DFT results

1. amorphous HfO2 with 6.7×10¹⁴ OH/cm², reaction HfCl4 → HfCl3* + Cl* at a full inhibitor layer of CF3C2H4SH (bound by CF3C2H4SH + OH* → C3H4SF3* + H2O; 3.3 per nm²), 1.19 nm² surface unit cell, gas-phase pressure of 10 Pa: transition-state theory on rev-vdW-DF2//r²SCAN+rVV10 (remark: not checked against measurements; from a constrained structure, not a true saddle; one patch of a glass that a learned potential made; the top may be a constrained point on the way into the layer; with estimated vibrations) log10 of the first-order rate constant for reaction of the adsorbed species, in s⁻¹, at 250 °C 5.4
2. O-precovered W(110) (θ = 0.5 ML, threefold hollows, 2×1 structure), reaction [C6H5N]H* + Ru(EtCp)2 → [C6H5N]Ru(EtCp)* + EtCpH (Ru(EtCp)2 = bis(ethylcyclopentadienyl)ruthenium) at a full inhibitor layer of aniline (bound by aniline → C6H6N* + ½ H2; 3.5 per nm²), 1.70 nm² surface unit cell, gas-phase pressure of 10 Pa: transition-state theory on rev-vdW-DF2//r²SCAN+rVV10 (remark: not checked against measurements; from a constrained structure, not a true saddle; with estimated vibrations) log10 of the first-order rate constant for reaction of the adsorbed species, in s⁻¹, at 250 °C -40.0
3. bare TiN(100), reaction LaCp3 → C15H14La* + H* (by C-H scission, on the surface's metal atoms; LaCp3 = tris(cyclopentadienyl)lanthanum) at a full inhibitor layer of butanethiol (bound by BuSH → C4H9S* + ½ H2; 5.6 per nm²), 1.78 nm² cell, gas at 10 Pa: transition-state theory on rev-vdW-DF2//r²SCAN+rVV10 (remark: not checked against measurements; from a constrained structure, not a true saddle; other bonds change too; the inhibitors move aside, over an unknown barrier; the reference layer relaxed to a lower form; with estimated vibrations) log10 of the first-order rate constant for reaction of the adsorbed species, in s⁻¹, at 250 °C -52.8
4. amorphous SiO2 with 4.1×10¹⁴ OH/cm², reaction O-H* + SiH2I2 → O-SiHI2* + H2 at a full inhibitor layer of (dimethylamino)trimethylsilane (bound by SiMe3(NMe2) + H* → SiC3H9* + C2H7N; 2.8 per nm²), 1.45 nm² surface unit cell, gas-phase pressure of 10 Pa: transition-state theory on HSE06-D3(BJ)//r²SCAN+rVV10 (remark: not checked against measurements; one patch of a glass that a learned potential made; the slab has a lower form; with estimated vibrations) log10 of the first-order rate constant for reaction of the adsorbed species, in s⁻¹, at 400 °C -4.6
5. Cu(111) (clean surface), reaction [C4H7O2]* + HfCl4 → Cl* + [C4H7O2]HfCl3* at a full inhibitor layer of butanoic acid (bound by nPrCOOH → C4H7O2* + ½ H2; 6.1 per nm²), less one molecule per cell,, 1.48 nm² surface unit cell, gas-phase pressure of 10 Pa: transition-state theory on rev-vdW-DF2//r²SCAN+rVV10 (remark: not checked against measurements; from a constrained structure, not a true saddle; the top may be a constrained point on the way into the layer; with estimated vibrations) log10 of the first-order rate constant for reaction of the adsorbed species, in s⁻¹, at 250 °C 1.0
6. hydroxylated monoclinic ZrO2(-111), with 4.5 bridging OH per nm², reaction O-H* + Ru(EtCp)(dmpd) → O-Ru(dmpd)* + EtCpH (Ru(EtCp)(dmpd) = (2,4-dimethylpentadienyl)(ethylcyclopentadienyl)ruthenium), 1.33 nm² cell, gas at 10 Pa: transition-state theory on rev-vdW-DF2//r²SCAN+rVV10 (remark: this method missed its lab check on sticking probabilities; crowded by its periodic images) log10 of the first-order rate constant for reaction of the adsorbed species, in s⁻¹, at 250 °C -1.6
7. disordered RuO2 adlayer on Ru(0001) with surface OH coverage of 3.8 per nm² (model of native RuOx on Ru), reaction Ru(tmm)(CO)3 → Ru(tmm)(CO)2* + CO (Ru(tmm)(CO)3 = tricarbonyl(trimethylenemethane)ruthenium) at a full inhibitor layer of acetic acid (bound by AcOH + OH* → C2H3O2* + H2O; 3.8 per nm²), less one molecule per cell,, 1.57 nm² surface unit cell, gas-phase pressure of 10 Pa: transition-state theory on optB88-vdW//r²SCAN+rVV10 (remark: not checked against measurements; from a constrained structure, not a true saddle; its electronic state is in doubt; one patch of a glass that a learned potential made; the reference layer relaxed to a lower form; the true top may be higher; with estimated vibrations) log10 of the first-order rate constant for reaction of the adsorbed species, in s⁻¹, at 250 °C -0.8
8. Mo(110) (clean surface), reaction Mo(PhEt)2 → Mo(PhEt)* + PhEt* (Mo(PhEt)2 = bis(ethylbenzene)molybdenum) at a full inhibitor layer of butylphosphonic acid (bound by BuPO3H2 → PC4H10O3* + ½ H2; 5.9 per nm²), less one molecule per cell,, 1.54 nm² surface unit cell, gas-phase pressure of 10 Pa: transition-state theory on r²SCAN+rVV10 (remark: not checked against measurements; a structure isn't fully relaxed; a surface atom is drawn up, over an unknown barrier; from a constrained structure, not a true saddle; its electronic state is in doubt; the inhibitors move aside, over an unknown barrier; the reference layer relaxed to a lower form; with estimated vibrations) log10 of the first-order rate constant for reaction of the adsorbed species, in s⁻¹, at 250 °C -69.5